monoclinic Zn4(P2S6)3 (space group C2/m), F_S defect, Wyckoff position 8j (0.08, 0.35, 0.34), chemical potential limit giving the lowest defect formation energy by r²SCAN+rVV10 with HSE06 band edges → ΔEf(q = +1) with the Fermi energy at the VBM -0.01 eV, ΔEf(q = 0) with the Fermi energy at the VBM 2.08 eV, ΔEf(q = -1) with the Fermi energy at the VBM 3.48 eV